Simulation summary

When Pb2SSe (P4/nmm) (Pmn2₁ symmetry before optimization) is calculated with DFT (PBEsol) (remark: doubtful: it includes the strain energy of another functional's geometry), the energy relative to the P4/nmm structure is -1.66 meV/atom. When SnO (tin monoxide) (Fm-3m) is calculated with r²SCAN+SOC (remark: doubtful: it includes the strain energy of another functional's geometry), the energy relative to the P4/nmm structure is 613.0 meV/atom. When rhombohedral yttrium oxyfluoride (R-3m) (C2/m before relaxation) is calculated with SevenNet-l3i5 (machine-learned potential), the energy relative to the P4/nmm structure is -8.95 meV/atom. We ran PET-MAD-S 1.6 (machine-learned potential) on WS3 (tungsten trisulfide) (Pm-3m) (remark: doubtful: it includes the strain energy of another functional's geometry) and found that its energy relative to the P4/nmm structure is 50.59 meV/atom. We ran PET-OMat-S (machine-learned potential) on WO3 (P-421m) and found that its energy relative to the P4/nmm structure is 0.29 meV/atom. We ran DFT (r2SCAN) on NiCu (Pm-3m) (remark: doubtful: it includes the strain energy of another functional's geometry) and found that its energy relative to the P4/nmm structure is 91.65 meV/atom. When ZrAg (Pm-3m) is calculated with EAM (force field), the energy relative to the P4/nmm structure is 44.56 meV/atom. When CuO (cupric oxide) (P63mc) is calculated with LDA+U (remark: doubtful: it includes the strain energy of another functional's geometry), the energy relative to the P4/nmm structure is 50.01 meV/atom. We ran SevenNet-0 (machine-learned potential) on LaTe2 (lanthanum ditelluride) (P63/mmc) (remark: doubtful: it includes the strain energy of another functional's geometry) and found that its energy relative to the P4/nmm structure is 242.8 meV/atom. We ran EAM (force field) on NiFe (P4/nmm) (relaxed from Cmme) and found that its energy relative to the P4/nmm structure is 0.00 meV/atom. When InBi (indium bismuthide) (P63/mmc) is calculated with DFT (PBE) (remark: doubtful: it includes the strain energy of another functional's geometry), the energy relative to the P4/nmm structure is 87.02 meV/atom. When rhombohedral lanthanum oxyfluoride is calculated with DFT (PBE), the energy relative to the P4/nmm structure is 3.91 meV/atom. When FeSe (iron selenide) (P63/mmc) is calculated with PET-OMat-S (machine-learned potential) (remark: doubtful: it includes the strain energy of another functional's geometry), the energy relative to the P4/nmm structure is 242.2 meV/atom. When AgI (F-43m) (started as I-4m2) is calculated with GFN1-xTB (tight binding), the energy relative to the P4/nmm structure is -197.8 meV/atom. When hexagonal nickel selenide is calculated with DFT (r2SCAN) (remark: doubtful: it includes the strain energy of another functional's geometry), the energy relative to the P4/nmm structure is -28.53 meV/atom.